Calculated properties

crystal & space group & case & functional & remark & result & experimental value \\
\hline
InYAl$_{2}$N$_{4}$ (indium yttrium aluminum nitride) & P$\bar{4}$2m & - & r2SCAN+rVV10 & - & conduction-band effective mass 0.24 m₀ & - \\
HfZr$_{2}$N$_{3}$ (hafnium zirconium nitride) & C2/c & - & DFT-PBEsol & - & density 9.573 g cm⁻³; mean NN distance 2.248 Å; unit-cell edge length a 5.556 Å; unit-cell edge length b 9.621 Å; cell length c 5.548 Å; lattice angle β of the conventional cell 109.5 deg & - \\
Cu-Co compound CuCo & P3m1 & in the RhCo lattice & DFT-PBE & - & magnetic moment 0.84 μB/atom & - \\
MgHgSe2 & P-4m2 & - & PBE0 & - & calculated electronic band gap 2.06 eV & - \\
Al$_{2}$TaNbS$_{8}$ (aluminum tantalum niobium sulfide) & C2 & biaxial ε$_{∥}$ = -1.5%, (001) plane & DFT-PBEsol & - & conduction-band effective mass 0.76 m₀ & - \\
stishovite (SiO$_{2}$) & P4$_{2}$/mnm & - & DFT-r2SCAN & - & formation energy from the elements -2.88 eV atom⁻¹ & formation enthalpy = -874.4 kJ/mol (stishovite, 298 K) \\
SnCSi$_{6}$ & P$\bar{4}$2m & +1.5% axial strain in the [001] direction & DFT-PBE & - & average volume per atom 19.1 Å3/atom & - \\
Pb$_{2}$FeNbO$_{6}$ (lead iron niobium oxide) & P4/mmm & biaxial ε$_{∥}$ = +1.2%, (001) plane & DFT-PBE & not the ground state & perpendicular strain ε$_{⊥}$ along the (001) normal -1.318 % & - \\